{"compound": "zinc-blende GaAs", "space_group": "F-43m", "system": "Mg on Ga's site next to a vacancy of As, charge +1, spin 1/2, about C3v symmetry, nucleus: As with 4 Ga at 2.44 to 2.47 Å, 6.01 Å from the atom with the most spin, mean of 3 alike", "method": "PBEsol on HSE06 geometries", "remark": "this charge is never the stable one; not fully relaxed; rough, as it's sensitive to the k-mesh", "eQV_zz/h at the ⁷⁵As nucleus [MHz]": 15.3}